Simulation summary

Within Eliashberg theory (on r²SCAN's linear response, with PBEsol's spin-orbit correction), VTaC in P3m1, #156 is found to have a γ (r2SCAN, with SOC correction if any) of 2.30 mJ/(mol K²), an anisotropic Eliashberg Tc (r2SCAN, with any spin-orbit correction) of 0.0 K, an electron-phonon coupling constant of 0.18, an isotropic Eliashberg Tc of 0.0 K, a λ × mean-squared phonon energy from r2SCAN (SOC correction included, if any) of 240 meV² and an ω_log (r2SCAN, with any SOC correction) of 23.4 meV.
Within r²SCAN, ZnCd2S3 in Imm2, #44 is found to have a ρ of 4.59 g/cm³, an energy relative to the most stable decomposition products of 12 meV/atom and an energy of cohesion of 2.93 eV per atom.
Within r²SCAN, Tl5SbO5 in Cmc2_1, #36 is found to have a ρ of 9.07 g/cm³, an energy relative to the most stable decomposition products of -44 meV/atom and an energy of cohesion of 3.51 eV per atom.
Sr2CaO3 in Fddd was studied in HSE06, where its calculated electronic band gap equals 4.89 eV.